DFT results

* orthorhombic Zn₂Hg₃SeTe₄ [Imm2], (010) slab, 8.9 Å film: DFT-HSE06 calculated direct gap E_g,dir 1.444 eV